Calculations on SrMg8Al4 (I4/mmm, No. 139) with r2SCAN yield an Im ε_inter at ħω = 3 eV of 7.3 and an Im ε_inter at ħω = 5 eV of 1.7. With r2SCAN, we obtain for FeNi2Al4 (R-3m, No. 166) an avg. Bader vol. (Fe) of 16.4 Å3, an avg. Bader vol. (Ni) of 23.3 Å3 and an avg. Bader vol. (Al) of 7.2 Å3.